First-principles data

Compound, Space group, Case, Theory, Remark, Result
Cd4Zn3S7, Imm2, "P substituting for S (site 4 of 7), 1 in 14", GAM, doubtful: it includes the strain energy of another functional's geometry, energy of substitution 2.5 eV
La2PdGa, "P4/mmm, tetragonal", -, LDA, -, Fermi velocity averaged over the Fermi surface 3.587 10⁵ m/s
Rb2VSe5, "C2, monoclinic", -, PBEsol, not the ground state, N(E) within ~0.2 eV of EF 0.289 states/eV per atom; spin polarisation of the electronic states near the Fermi level 74.27 %; maximum local spin moment 0.711 Bohr magnetons
L12 MnNi3, Pm-3m, "Zn substituting for Mn, 1 in 8", r2SCAN+rVV10, -, N(E) within ~0.4 eV of EF 0.683 states/eV per atom; spin polarisation of the electronic states near the Fermi level -26.48 %; net magnetic moment of the simulation cell (spin only) 39.36 Bohr magnetons; maximum local spin moment 3.598 Bohr magnetons
Cs2Al2P2O9, "P-1, triclinic", -, HISS, -, computed largest energy gap near the Fermi level 7.777 eV; computed E_gap (HOMO-LUMO) 7.777 eV
MnCoGe, P63/mmc, "Mo substituting for Co, 1 in 12", r2SCAN, doubtful, energy of substitution 1.2 eV
Y4Zr3O12, "P-1, triclinic", -, PBEsol, -, formation energy from the elements -3.7 eV per atom
MgHf5Ir6, Immm, -, PBEsol, -, N(E) within ~0.4 eV of EF 0.573 states/eV per atom; Voigt–Reuss–Hill shear modulus 79.86 GPa; Hill-averaged Young's modulus 211.5 GPa; ν (Hill average) 0.324; vL (polycrystal) 4.225 km/s; transverse sound velocity vt of the polycrystalline aggregate 2.155 km/s
Sn3Si3N8, "C2, monoclinic", "neutral vacant N site (site 3 of 4), vs. pure elements, 28 atoms/cell", HSE06, -, formation enthalpy 3.2 eV
Ba4SeTe3, "Pmmm, orthorhombic", "As on the Te site (site 2 of 2), 1 of 12 replaced", PBEsol, -, net magnetic moment of the simulation cell (spin only) 1 Bohr magnetons; maximum local spin moment 0.507 Bohr magnetons
In2Ga2PAs3, "Pm, monoclinic", "N on the As site (site 6 of 6), 1 of 12 replaced", r2SCAN+rVV10, -, energy of substitution 1.5 eV
Pd2NiSiGe3, Cm, -, PBEsol, -, N(E) within ~0.4 eV of EF 0.386 states/eV per atom; formation energy referenced to the R-3m phases of Pd2NiGe4 and Pd2NiSi4 6.371 meV per atom